DFT results

According to RPBE on rescaled r2SCAN geometries, decohesion at a (111) layer of silicon atoms substituting for rhodium in rhodium metal (space group Fm$\bar{3}$m) (4.0 Si per nm² or 1 per 4 primitive cells of the plane, neutral cell, cut between atomic planes 2.19 Å apart) (remark: the same calculation in r2SCAN missed its lab check) has a relaxed ΔW$_{sep}$ per Si atom (bulk-to-surface E$_{seg}$, negative if embrittling) of -0.39 eV and a relative change in relaxed W$_{sep}$ vs. the pure crystal of -6.7 %. At the PBEsol on rescaled r2SCAN geometries level, decohesion at a (111) layer of silicon atoms substituting for platinum in platinum (space group Fm$\bar{3}$m) (3.72 Si per nm² or 1 per 4 primitive cells of the plane, neutral cell, cut between atomic planes 2.27 Å apart) (remark: the same calculation in r2SCAN missed its lab check) shows a relaxed ΔW$_{sep}$ per Si atom (bulk-to-surface E$_{seg}$, negative if embrittling) of -0.73 eV and a relative change in relaxed W$_{sep}$ vs. the pure crystal of -11.9 %.